Computed values

Crystal & Space group & Theory & Result \\
\hline
RbAgF$_2$ & No. 63 & HSE06 under pressure (with r²SCAN's cells and pressures) & least direct HSE06 gap's slope with the logarithm of the volume 3.93 eV \\
K$_2$CoMnF$_6$ & No. 225 & DFT-r2SCAN & formation energy -2.81 eV/atom \\
InGa$_3$BiSb$_3$ & No. 160 & r²SCAN+rVV10 & formation energy -0.14 eV/atom \\
Rb$_2$Te$_3$ & No. 36 & r²SCAN+rVV10 & net magnetic moment 0.00 μB/atom \\